DFT results

compound & system & theory & remark & result \\
\hline
*WBr₄ → *WBr₃ + *Br on t-WSi₂(112) (tetragonal phase, Si-terminated) & - & r2SCAN+rVV10//rev-vdW-DF2 & this method puts whole depositions too far uphill; the surface itself rearranges & surface reaction energy ΔE, each adsorbate in its own cell -2.39 eV \\
an isolated pair of neutral Li and Pd atoms & lowest electronic state found, classical scattering by the repulsive part of the potential, by centre-of-mass energy & scalar-relativistic PBE0 & not checked against measurements & diffusion cross-section Q⁽¹⁾ at E = 100 eV 1.91 Å²; diffusion cross-section Q⁽¹⁾ at E = 300 eV 1.02 Å²; diffusion cross-section Q⁽¹⁾ at E = 1000 eV 0.449 Å²; diffusion cross-section Q⁽¹⁾ at E = 3000 eV 0.179 Å² \\
bare Co(0001) & ordered monolayer of the amine C12H27N (R-NH2 → RNH2*, R = dodecyl), 5.44 molecules per nm², 2 per cell & rev-vdW-DF2 & this kind of calculation missed its lab check & monolayer height, measured from the uncoated surface's highest atom to the molecules' highest atom with H omitted 16.4 Å \\
amorphous Ta₂O₅ network & reaction Ta-O + H2O → Ta-OH + H-O of one molecule with one Ta-O bond, at one 1.81 Å bond picked as typical, with the attacked Ta bonded to 5 O, and the leaving O to 2 Ta at an angle of 141° to the bond & r2SCAN+rVV10 & this method missed its lab check on reaction energies; a learned potential made the glass; the search is unsure in glasses with a metal; the attacked bond doesn't fully break & ΔG of reaction at 25 °C, 1 bar per gas 0.48 eV; ΔG of reaction at 400 °C, 1 bar per gas 1.11 eV; ΔG of reaction at 900 °C, 1 bar per gas 1.89 eV \\